Calculations on pyrite-type manganese ditelluride (space group Pa-3) with r2SCANh (remark: in its own antiferromagnetic order) yield a net magnetization of 0.00 μB/atom.